Q: What does HSE give for a magnesium dopant on a gallium site in GaAl2As3 (gallium aluminum arsenide) (P3m1) (1 of 4 replaced)?
A: The theoretical HOMO-LUMO gap is 0.000 eV.

Q: What does GFN1-xTB (tight binding) give for a neutral Ge vacancy (next to 1 Ge and 3 Si) in Ge5Si3 (Pmm2) (32-atom cell)?
A: The theoretical HOMO-LUMO gap is 0.000 eV.

Q: What does r²SCAN give for an indium dopant on a mercury site in CdHgTe2 (cadmium mercury telluride) (R3m) (1 of 7 replaced)?
A: The theoretical HOMO-LUMO gap is 0.000 eV and the theoretical largest gap near EF is 0.208 eV.

Q: What does DFT-LDA give for the neutral nitrogen self-interstitial in Sc3InAl2N6 (scandium indium aluminum nitride) (P4mm) (48 atoms per supercell)?
A: The theoretical HOMO-LUMO gap is 0.000 eV.

Task: estimate the vdW-DF-cx result for P substituting for S in In2Ga2SSe3 (P3m1) (1 in 4).
Answer: theoretical HOMO-LUMO gap 0.000 eV

Q: What does GGA-PBEsol give for As substituting for Sb in InSb (P3m1) (1 in 18)?
A: The theoretical HOMO-LUMO gap is 0.000 eV.

Task: estimate the GGA-PBEsol result for In3AlP3Sb (R3m).
Answer: theoretical HOMO-LUMO gap 0.000 eV

Q: What does optB88-vdW give for WMoS2Te2 (P3m1)?
A: The theoretical HOMO-LUMO gap is 0.127 eV.

Q: What does revTPSS give for the neutral antimony self-interstitial in BiSbTe2 (P3m1) (36 atoms per supercell)?
A: The theoretical HOMO-LUMO gap is 0.000 eV.

Task: estimate the HSE06@PBE result for a neutral oxygen monovacancy (6-fold site) in BaPbZr2O6 (barium lead zirconium oxide) (Amm2) (30 atoms per supercell) (remark: doubtful).
Answer: theoretical HOMO-LUMO gap 0.145 eV

Q: What does r²SCAN give for a sulfur dopant on a phosphorus site in In4N3P (P-43m) (1 of 4 replaced)?
A: The theoretical HOMO-LUMO gap is 0.000 eV.

Task: estimate the HSEsol result for a selenium dopant on a nitrogen site in zinc-blende AlN (1 of 16 replaced).
Answer: theoretical HOMO-LUMO gap 0.000 eV

Task: estimate the HSE result for P substituting for Se (next to 2 Mo and 1 W) in a sheet of W2MoS4Se2 (1 in 6).
Answer: theoretical HOMO-LUMO gap 0.000 eV

Q: What does GGA-PBEsol give for a carbon dopant on a germanium site (site 1 of 4) in SnSi3Ge4 (P1) (1 of 16 replaced)?
A: The theoretical HOMO-LUMO gap is 0.000 eV.

Q: What does GGA-PBE give for an iodine dopant on a sulfur site (next to 6 Pb) in Pb3SnS4 (lead tin sulfide) (P4/mmm) (6.25% I doping)?
A: The theoretical HOMO-LUMO gap is 0.000 eV.

Task: estimate the GGA-PBE result for a neutral Sn vacancy in Ge7Sn (P3m1) (under +3% of biaxial strain in the (0001) plane, 32-atom cell).
Answer: theoretical HOMO-LUMO gap 0.000 eV